Simulation summary

| Crystal | System | Theory | Remark | Largest Cl-Si bond length inside the adsorbate [Å] | Adsorbate Si–H bond length [Å] |
|---|---|---|---|---|---|
| SiHCl3 adsorbed on Si-terminated tetragonal WSi2(112) precovered with 8.0 Cl per nm² | 1.24 nm² cell | rev-vdW-DF2 | the surface itself rearranges; the layer rearranges into a lower form than its reference; may include a further rebuilding of the surface | 2.05 | 1.48 |